Calculated properties

DFT (PBEsol) predicts that Sn₂HfZrO₆ [P4/mmm] has a volume of 13.9 Å³ per atom.
MACE-MPA-0 (machine-learned potential) predicts that PbAl2TiO6 [R32] has a volume of 10.6 Å³ per atom.